With DD-PBE0 on HSE06 geometries, we obtain for the (O_N–Ti_Al) defect complex in aluminum nitride (AlN) (charge 0, spin 1, about Cs symmetry, nucleus: Al with 3 N at 1.85 to 1.88 Å and 1 O at 1.86 Å, 3.18 Å from the atom with the most spin, mean of 2 alike) (remark: the isotropic part lacks core polarization) an isotropic ²⁷Al hyperfine coupling a of 2.91 MHz and an axial ²⁷Al hyperfine coupling b (A∥ = a + 2b) of 0.46 MHz.